Calculated properties

| Crystal | Space group | Theory | Remark | Theoretical lowest unoccupied minus highest occupied band energy on the Brillouin-zone sampling grid (can exceed the band gap, 0 if smaller than 0.1 eV) [eV] |
|---|---|---|---|---|
| Na8Ni5O10 | Cm | DFT-r2SCAN | - | 0.23 |
| CsFe3F10 | Pma2 | PBE+U | - | 3.29 |
| CaNi4Si | P6/mmm | DFT-PBE | - | 0.00 |
| SrNi2Nb2O9 | Aea2 | PBE+U | - | 0.00 |
| Mn5NiSb5As4 | P4/n | DFT-PBE | - | 0.00 |
| TmFe9Cu2 | R-3m | DFT-PBE | 4f levels left out | 0.00 |
| Mn2SWO7 | P21 | DFT-r2SCAN | - | 3.05 |
| Nb4CrGe | P4/mcc | DFT-PBE | - | 0.00 |
| CaCrB3O7 | Cmme | PBE+U | - | 2.89 |
| CdVO3 | Pnma | PBE+U | - | 1.56 |
| RbMnSe2O6 | P63mc | PBE+U | - | 0.00 |
| MnZn2O3 | Immm | DFT-r2SCAN | - | 0.29 |
| LaCoP | P213 | DFT-PBE | - | 0.00 |
| LaFe4Sb12 | Im-3 | DFT-PBE | - | 0.00 |
| Ba3VIr2O9 | P63/mmc | PBE+U | - | 0.00 |
| Na5VO5 | C2/c | DFT-r2SCAN | - | 2.49 |
| Ag2SnMn3O8 | Cmc21 | DFT-r2SCAN | - | 0.40 |
| Er4NiGe | P4/mcc | DFT-PBE | 4f levels left out | 0.00 |
| Tm2V5Rh3 | Ibam | DFT-PBE | 4f levels left out | 0.00 |
| Tb5Fe2Si | I4/mcm | DFT-PBE | 4f levels left out | 0.00 |
| FeReO4 | C2/m | DFT-r2SCAN | - | 0.00 |
| defect pyrochlore RbNiCrF6 | Imma | DFT-r2SCAN | - | 2.32 |
| Dy2RhCoZn2 | Pnma | DFT-PBE | 4f levels left out | 0.00 |
| K2MnV2O7 | P-421m | DFT-r2SCAN | - | 1.80 |
| Eu2LaPd4Zn4 | Immm | PBE+U | - | 0.00 |
| Mn3Cu2TeO8 | R-3m | DFT-r2SCAN | - | 0.00 |
| MnCo3B4O12 | R-3 | PBE+U | - | 0.72 |
| K3MgMn2F9 | P4/mmm | PBE+U | - | 2.94 |
| MnCr2As2O10 | Fddd | PBE+U | - | 0.00 |
| GdPdPb | P63/mmc | PBE+U | - | 0.00 |
| RbK2VO4 | P-1 | DFT-r2SCAN | - | 4.04 |
| RbMnGaF6 | Imma | DFT-r2SCAN | - | 2.60 |